## a-InGaZnO4 (cooling rate 270 K/ps), Zn atom (bonded to 4 O; 3.04 Å from the defect) at interstitial H (charge -1; as H on metal; nearest metals In at 1.7 Å, Zn at 3.0 Å, Ga at 3.2 Å, Zn at 3.4 Å and Zn at 3.5 Å)
LAK on r²SCAN geometries results
remark: such values missed their lab check; a learned potential made the glass; usually not the lowest form at this charge
nuclear quadrupole coupling constant C_Q of ⁶⁷Zn: -20.0 MHz

## amorphous oxide with a metal composition of In:Ga:Zn = 1:1:2, Zn atom (bonded to 4 O at 1.90 to 2.23 Å), pristine structure from quench run 3
HSE06 on r²SCAN geometries results
remark: such values missed their lab check; a learned potential made the glass; the sign means little, as η is near 1
nuclear quadrupole coupling constant C_Q of ⁶⁷Zn: -33.8 MHz